DFT results

ZnInGaO4 in R3m, Sn on Ga's site, ordered model, charge +1, no free-carrier scattering, averaged over directions; HSE06 (partly with r²SCAN force constants) + T-matrix and Boltzmann transport (remark: the same calculation in r2SCAN missed its lab check on dopants that give free carriers; the defect's scattering is probably a little low; the real, disordered material conducts heat much less well); lattice heat conductivity for 1 × 10¹⁷ defects per cubic centimetre at room temperature 25.4 W/mK; κ_lat(300 K) at a defect concentration of 1×10¹⁸ cm⁻³ 25.4 W/mK; phononic thermal conductivity at room temperature with 1 × 10¹⁹ defects per cubic centimetre 25.2 W/mK; κ_latt(300 K) at a defect concentration of 1×10²⁰ cm⁻³ 23.8 W/mK; lattice part of the thermal conductivity at room temperature with 1 × 10²¹ defects per cm³ 17.7 W/mK
an adlayer of tmm on Ru(0001), 1.02 nm² cell, tmm: trimethylenemethane; optB88-vdW//rev-vdW-DF2; mean energy of formation per adsorbate from CH4(g) and H2(g) at 1.0 per nm² 2.14 eV; mean energy of formation per adsorbate from CH4(g) and H2(g) at 2.0 per nm² 2.28 eV; mean energy of formation per adsorbate from CH4(g) and H2(g) at 2.9 per nm² 2.39 eV; mean energy of formation per adsorbate from CH4(g) and H2(g) at 3.9 per nm² 2.64 eV
pair of neutral K and W atoms in vacuum, lowest-lying state found, central collision (b = 0), energy in the centre-of-mass frame; scalar-relativistic Hartree-Fock (remark: not checked against measurements); distance of closest approach r_0 at E = 300 eV 0.847 Å; distance of closest approach r_0 at E = 1000 eV 0.607 Å; distance of closest approach r_0 at E = 3000 eV 0.430 Å
amorphous Al2O3 with 7.2 OH per nm², W(CO)6 adsorbed on a full inhibitor layer of (dimethylamino)trimethylsilane (bound by SiMe3(NMe2) + H* → SiC3H9* + C2H7N; 2.7 per nm²), less one molecule per cell,, 1.11 nm² cell; r²SCAN+rVV10 (remark: not checked against measurements; one patch of a glass that a learned potential made; the slab has a lower form); E_ads of the molecule (negative = bound) -0.70 eV
gaseous triethoxoaluminium (Al(OEt)3), C atom (bonded to 2 H, O and C; one of 3 alike), isolated-molecule calculation; HSE06 ΔSCF on r²SCAN+rVV10 geometries (remark: its lab check passed, but lacked some of these elements); C 1s CEBE (vs. vacuum, calibrated to one measured line) 292.07 eV; carbon 1s core-electron binding energy shift (ΔCEBE) from C bonded to 4 H in gaseous CH4 1.23 eV
amorphous oxide with a metal composition of In:Ga:Zn = 2:1:1, In atom (bonded to 6 O at 2.08 to 2.38 Å), non-defective cell, melt-quench realization 1; r²SCAN with semicore states (remark: such values missed their lab check, which had only other elements; a learned potential made the glass); ¹¹⁵In quadrupolar coupling constant C_Q 232 MHz
elemental silicon (Si) in Fd-3m, #227, Na in an interstitial site at the intrinsic (111) stacking fault, +1 charge state, referenced to its preferred site in the bulk; PBEsol on rescaled r²SCAN geometries (VASP) (remark: not checked against measurements); E_seg (1.6 Å from the fault midplane, coordinated by 6 Si) -0.702 eV
(101) surface of α-cristobalite SiO2 with a single-silanol density of 4.9 nm⁻², N atom (in C9H24N3Zr; bonded to 2 C and Zr; one of 3 alike) of the adsorbed product of the step O-H* + Zr(NEtMe)4 → O-Zr(NEtMe)3* + HNEtMe, surface coverage 0.61 nm⁻²; r²SCAN ΔSCF on r²SCAN+rVV10 geometries (remark: not checked against measurements; the product may have lower forms); ΔBE(N 1s) vs. N bonded to 2 C and Zr in Zr(NEtMe)4(g) 0.26 eV; initial-state part of the N 1s shift (relative to N bonded to 2 C and Zr in gaseous Zr(NEtMe)4) 0.71 eV; final-state (screening) part of the N 1s shift (relative to N bonded to 2 C and Zr in gaseous Zr(NEtMe)4) -0.45 eV
reaction RuCl4(g) + SiH3N(CH3)2(g) → Ru(N(CH3)2)Cl3(g) + SiH3Cl(g) (ligand exchange); PBE0-D3(BJ)//ωB97X-D3(BJ) (remark: not checked against measurements; a ground state's spin is unsure); heat of reaction ΔH at 298 K -84.5 kJ mol⁻¹
SiO2 on strain-free, (001)-oriented Si0.25Ge0.75, Si atom (bonded to 2 O at 1.62 to 1.65 Å, 1 Si at 2.37 Å and 1 Ge at 2.46 Å; 1.0 Å into the Si0.25Ge0.75 from the interface) in a stack; r²SCAN ΔSCF on HSE06 geometries (remark: atoms' shifts narrowly missed their lab check; one small model of the interface; the alloy is an ordered stand-in; the frozen core made Si's shifts 12% too large in test molecules); Si 2p XPS peak shift toward higher binding energy from the average position inside the Si0.25Ge0.75 1.92 eV
OH-terminated amorphous TiO2 (4.1 OH nm⁻²), reaction O-[C3H9Si]* + HfCl4 → O-HfCl3* + [C3H9Si]Cl at a full inhibitor layer of (dimethylamino)trimethylsilane (bound by SiMe3(NMe2) + H* → SiC3H9* + C2H7N; 3.4 per nm²), less one molecule per cell,, supercell area 1.46 nm², p_gas = 10 Pa; transition-state theory on optB88-vdW//r²SCAN+rVV10 (remark: not checked against measurements; one patch of a glass that a learned potential made; with estimated vibrations); log10 of the surface reaction rate constant relative to the adsorbed state, k in s⁻¹, T = 250 °C -2.6
Cl substituting for Al at the coincidence interface of Al-terminated θ-CuAl2(001) with two sheets of graphene, 1 solute per 1.08 nm², 3:20 surface-cell coincidence, twist 15°, graphene strain 3.5% and -0.4%; r²SCAN+rVV10 (remark: not checked against measurements; an idealized interface, with no sites tried inside the graphene); surface segregation energy of a substitutional solute from bulk CuAl2 onto the CuAl2 fracture surface (< 0 when bound) -3.18 eV
Ge–H bond cleavage by H2O in the Ge(SiH3)F2–H cluster model of SiGe in aqueous solution, alt. to lowest path found, direct mechanism with no adduct intermediate, pure H₂O, 3 additional explicit H₂O; ωB97M-V/SMD//B3LYP-D4 (remark: this method missed its lab check; ωB97M-V's barriers for Ge and SiGe are far above those from measured etch rates); Gibbs free energy of activation ΔG‡ at 25 °C for the greatest climb from the reactants or any previously reached minimum 124.8 kJ mol⁻¹
the product complex of the gas-phase ligand exchange TaI5 + AlCl3 → TaClI4 + AlCl2I, singlet; ωB97X-D3(BJ); Ta-I internuclear distance for the bond broken in going from reactants to products 5.18 Å; tantalum-iodine bond order from Mayer analysis for the bond that the reaction breaks 0.00; Al-Cl internuclear distance for the bond broken in going from reactants to products 2.22 Å; aluminum-chlorine bond order from Mayer analysis for the bond that the reaction breaks 0.75; Ta-Cl internuclear distance for the bond formed in going from reactants to products 2.60 Å; Ta-Cl MBO (bond formed on reaction) 0.52
Ga2O3 with an amorphous structure, O atom (bonded to 3 Ga; 2.16 Å from the defect) at an O vacancy holding one H (charge +1; as H on metal; the missing O was bonded to 3 Ga; nearest metals Ga at 1.8 Å, Ga at 2.0 Å, Ga at 2.3 Å, Ga at 3.1 Å and Ga at 3.2 Å); r2SCAN (remark: such values missed their lab check; a learned potential made the glass); C_Q (e²qQ/h) of ¹⁷O 5.15 MHz; electric-field-gradient (EFG) asymmetry η 0.21
SiI4 adspecies on the Si termination of Mo5Si3(110); r²SCAN+rVV10//rev-vdW-DF2 (remark: the same calculation in rev-vdW-DF2 missed its lab check); chemisorption or physisorption energy (negative if bound) -2.64 eV; formation energy E_f with respect to gaseous HI, SiH4 and H2 -5.40 eV
pseudomorphic Os on Nb(100); PBEsol (remark: the same calculation in r2SCAN+rVV10 missed its lab check on wetting); formation energy per atom of monolayer 1 relative to the unstrained bulk metal (negative = wetting) 0.03 eV; energy cost per atom of growing monolayer 2 from strain-free bulk metal 1.04 eV; energy cost per atom of growing monolayer 3 from strain-free bulk metal 1.01 eV; first-monolayer wetting energy per unit area relative to the bulk metal (negative = wetting) 0.05 J/m^2; adsorption energy per atom of the first monolayer, free-atom reference (positive = exothermic) 9.43 eV; energy per film atom to move the first monolayer from on top of the substrate to just below its top layer -0.20 eV
amorphous oxide with a metal composition of In:Ga:Zn = 5:1:3, O atom (neighbours Zn at 1.84 Å (which has 4 O), In at 2.07 Å (5 O), In at 2.12 Å (5 O); 3.06 Å from the defect) at an O vacancy holding one H (charge +1; as H on metal; the missing O was bonded to 3 In and 1 Zn; nearest metals In at 1.9 Å, In at 2.5 Å, In at 2.5 Å, Zn at 2.6 Å and In at 3.3 Å); LAK ΔSCF on r²SCAN geometries (remark: not checked against measurements; a learned potential made the glass; includes a lasting rearrangement of the glass; without the cell's charged background, about 0.2 eV higher per unit of positive charge); O 1s core-level shift (CLS) from the mean O binding energy in the pristine film -0.73 eV
aluminum-doped tetragonal HfO2 (space group P42/nmc) with Al on 6.25% of its cation sites and compensating vacancies on 1.56% of its O sites, -3% biaxial strain relative to the polar phase's (001) plane, lowest-energy orientation for this phase, one Hf30Al2O63 SQS cell; LDA (remark: the same calculation in r2SCAN+rVV10 missed its lab check; the tetragonal cell is distorted, and is tetragonal only on average); ⟨ε^S⟩, static relative permittivity 25.7; static ε_zz at fixed strain (z along both the film normal and the fourfold axis) 20.3; lowest eigenvalue of the clamped static dielectric tensor 19.6; intermediate principal value of the clamped static dielectric tensor 27.8; highest principal static relative permittivity at constant strain 29.8
SiHI2 adspecies on the Si termination of TaSi2(10-12); RPBE//rev-vdW-DF2 (remark: the same calculation in rev-vdW-DF2 missed its lab check; some starts fell apart, so it may be short-lived); formation energy E_f with respect to gaseous HI, SiH4 and H2 -1.48 eV
wurtzite Al0.67Sc0.33N doped with 8.33% Ga on the cation sites, (0001) film, equibiaxial strain +3%, one SQS realization, cell contents Al28Sc16Ga4N48; r²SCAN+rVV10; mean Z*_⊥(Al), perpendicular to c 2.66 e; mean c-axis Born effective charge of Al 2.85 e; mean Z*_⊥(Sc), perpendicular to c 2.99 e; mean c-axis Born effective charge of Sc 3.40 e; mean Z*_⊥(Ga), perpendicular to c 2.68 e; mean c-axis Born effective charge of Ga 2.96 e
4H-carborundum in P63mc, #186, substitutional vanadium impurity at the C site, 4H polytype, quasi-cubic C site, neutral charge state with 3 unpaired electrons, V relaxed off-site into an interstitial–vacancy-like pair, defect concentration 1 × 10²⁰ cm⁻³, directionally averaged; r²SCAN + T-matrix and Boltzmann transport (remark: this method missed its lab check; leaves out scattering by the defect's spin or reorientation); κ_ph at T = 200 K 295 W/mK; κ_ph at T = 400 K 123 W/mK; κ_ph at T = 600 K 84.3 W/mK
reaction TeCl3(g) + e⁻ → TeCl2⁺(g) + Cl⁻(g) + e⁻; B2GP-PLYP-D3(BJ)//ωB97X-D3(BJ) (remark: not checked against measurements); thermochemical threshold E_th(0 K) 6.82 eV
gas-phase dissociative electron attachment e⁻ + Ti(NH2)(NMe2) → Ti(NMe2) + NH2⁻; CCSD(T)//ωB97X-D3(BJ) (remark: not checked against measurements; a structure keeps a stray imaginary mode; a ground state's spin is unsure); thermochemical threshold E_th(0 K) 3.52 eV
an adatom of Li on free-standing monolayer InSe; r²SCAN+rVV10 (remark: a shallow level, mostly set by the cell's size; depends on the cell's size; such values missed their lab check); (0/+1) charge transition level above the VBM 1.71 eV; (0/+1) charge transition level below the CBM 0.36 eV; ε(+1/0) vs. vacuum -4.56 eV
one Fe atom on free-standing pristine monolayer 1T-HfSe2; r²SCAN+rVV10 (remark: not checked against measurements); activation energy for penetration of the sheet from the site where it lands 2.22 eV
SF6 on unpassivated AlN(10-10), not dissociated, surface concentration 1.08E14 cm-2; HSE06-D3//r²SCAN+rVV10 (remark: not checked against measurements; at best metastable, as a reacted form is lower in r2SCAN+rVV10); E_slab+ads − E_slab − E_ads,free -0.38 eV
adsorbate-free Ir(111), Cl atom (in Cl4Ta; bonded to Ta, and to Ir of the surface; one of 3 alike) of the adsorbed product of the step TaCl5 → TaCl4* + Cl*, surface coverage 0.98 nm⁻²; r²SCAN on r²SCAN+rVV10 geometries (remark: the product may have lower forms); ground-state Bader charge of Cl -0.50 e; Q_Bader of Cl (final state, incl. core-hole charge) 0.00 e; core-hole-induced increase in the adsorbate's Bader electron count (overestimates CT) 0.69; highest minus lowest initial-state Cl 2p3/2 core-level shift (CLS) among like atoms 0.14 eV
SiHCl3 adsorbed on Si-terminated MnP-type RhSi(011) (axes b < a < c); rev-vdW-DF2 (remark: this method missed its lab check on binding energies); Gibbs adsorption energy within the harmonic approximation at 200 °C and 10 Pa 0.68 eV; Gibbs adsorption energy within the harmonic approximation at 300 °C and 10 Pa 0.92 eV; Gibbs adsorption energy within the harmonic approximation at 400 °C and 10 Pa 1.15 eV
titanium diphosphide (TiP2) in Pnma, #62, r²SCAN geometry, b < a < c setting; PBEsol; specific Sharvin conductance, (001) plane 0.142 ×10¹⁵ S/m²; specific Sharvin conductance, (100) plane 0.231 ×10¹⁵ S/m²; specific Sharvin conductance, (010) plane 0.225 ×10¹⁵ S/m²; specific Sharvin conductance, (110) plane 0.234 ×10¹⁵ S/m²; specific Sharvin conductance, (101) plane 0.211 ×10¹⁵ S/m²; specific Sharvin conductance, (011) plane 0.216 ×10¹⁵ S/m²
monoclinic ZrO2(-111), hydroxylated (4.5 bridging OH per nm²), reaction Ru(tmm)(CO)3 → Ru(tmm)(CO)2* + CO (Ru(tmm)(CO)3 = tricarbonyl(trimethylenemethane)ruthenium) at a full inhibitor layer of 3-hexyne (bound by hexyne + H* → C6H11*; 3.0 per nm²), cell footprint 1.33 nm²; HSE06-D3(BJ)//r²SCAN+rVV10 (remark: not checked against measurements; from a constrained structure, not a true saddle); apparent barrier (transition state vs. separated reactants) 3.94 eV; activation barrier from the adsorbed state 4.37 eV; inhibitor-induced shift in transition-state energy (inhibited minus uninhibited surface, each at its best site) 3.23 eV
acetylacetone (enol) adsorbed on chlorinated monoclinic HfO2(-111), with 2.3 terminal Cl and 6.9 bridging Cl per nm², not dissociated, surface concentration 0.76E14 cm-2; RPA@PBEsol//r²SCAN+rVV10 (remark: not checked against measurements); E_slab+ads − E_slab − E_ads,free -0.47 eV